Calculated properties

Zr<sub>3</sub>SiO (Cmcm) by HSE06 => formation energy -1.61 eV per atom
FeAl (Imma), neutral Al vacancy, 36-atom cell, Fe-rich by PBEsol => formation energy 2.01 eV
Hf<sub>5</sub>ZnSb<sub>3</sub> (P6<sub>3</sub>/mcm) by r²SCAN => D(E) averaged from about 0.4 eV below to about 0.4 eV above E<sub>F</sub> 0.429 states/eV per atom
Y<sub>2</sub>Pd<sub>3</sub>AgAl<sub>4</sub> (P-4m2) by rev-vdW-DF2 => D(E) averaged from about 0.4 eV below to about 0.4 eV above E<sub>F</sub> 0.611 states/eV per atom
Mg<sub>3</sub>LaAl<sub>8</sub> (P3), V<sub>Al</sub><sup>×</sup> (site 1 of 4), periodic cell with 36 atoms by r²SCAN => D(E) averaged from about 0.4 eV below to about 0.4 eV above E<sub>F</sub> 0.421 states/eV per atom
MnFe<sub>4</sub>Al<sub>3</sub> (P4/mmm) by PBEsol+DMFT => largest paramagnetic-state d-shell local moment at long times 1.754 Bohr magnetons, largest instantaneous d-shell moment m<sub>inst</sub> 2.523 Bohr magnetons
Pt3TeS2Se3 (Cm), sheet, 2 layers by r²SCAN+D3(BJ) (remark: doubtful) => valence band maximum below the vacuum level 4.98 eV
CaIn<sub>2</sub>Ir<sub>4</sub>Sn<sub>4</sub> (I-42m) by PBEsol => formation energy -0.42 eV per atom
NbAu<sub>4</sub>Ag (P4/mmm), V<sub>Ag</sub><sup>×</sup>, 24-atom supercell, elemental reference states by SCAN (remark: doubtful: it includes the strain energy of another functional's geometry) => formation energy 0.86 eV
La<sub>2</sub>CoSi (R3m) by HISS => calculated energy gap 0.00 eV
MgO2 (Pa-3), Cd substituting for Mg, 1 in 16 by PBEsol => substitutional energy 3.88 eV
Ta2PdS6 (C2/m), W substituting for Ta, 1 in 6 by PET-OMAD-S (machine-learned potential) (remark: doubtful: it includes the strain energy of another functional's geometry) => substitutional energy 1.40 eV
Pd13Sn2 (P-1), (001) surface, 15.4 Å film by PBEsol => surface energy γ 1.85 J/m2
ZrS<sub>2</sub>Br<sub>2</sub>, sheet by HSE06 => valence band maximum below the vacuum level 6.83 eV
TiPo (P63/mmc), (10-10) surface, 12.9 Å film by HSE06 => workfunction 3.92 eV
Sr<sub>2</sub>MgGa<sub>3</sub>Al<sub>4</sub> (C222) by HSE06 => D(E) averaged from about 0.4 eV below to about 0.4 eV above E<sub>F</sub> 0.218 states/eV per atom